Calculated properties

Task: estimate the r2SCAN result for the Si-Si pair (Si on Ru's site) in Ru (P63/mmc) (96-site supercell, 3.82 Å apart, on lattice sites 3.79 Å apart, sharing 4 host neighbours).
Answer: change in the relaxation volume on pairing 0.0 Å³, largest displacement of a host atom 0.03 Å, Bader charge of Si 0.34 e, shortest Si-Ru distance 2.63 Å and displacement of Si off the lattice site 0.02 Å